Calculated properties

1. AgPb$_2$InS$_4$ [C2/m]: r2SCAN, of the electrons alone, at long wavelengths refractive index anisotropy (Δn) 0.120, RI 3.350
2. LuMg$_2$S$_3$ [C2/m]: DFT-r2SCAN spectral width of the hyperbolic region 0.00 eV, C* 12, CIELAB L* 42, CIELAB a* 11, CIELAB yellow-blue coordinate b* 3, lowest principal plasma energy 2.93 eV
3. Li$_3$NbO$_4$ [I$\bar{4}$2m]: r2SCAN+rVV10 total magnetic moment per atom 0.00 μB/atom
4. Ag$_2$Se [R$\bar{3}$m]: r2SCAN+rVV10 formation energy 0.12 eV/atom [measured: Ag2Se (P212121): formation enthalpy -38 kJ/mol, or -0.131 eV/atom (298 K)]
5. TbFe2B2 [I4/mmm], no spin: DFT-r2SCAN formation energy -0.28 eV/atom
6. SeS$_2$ [R$\bar{3}$m]: rev-vdW-DF2 total magnetic moment per atom 0.00 μB/atom
7. Sr$_2$PdO$_3$ [Immm]: DFT-r2SCAN average electron effective mass 0.51 m_0
8. NbGeSb [P4/nmm]: DFT-r2SCAN cell volume per atom 19.1 Å³/atom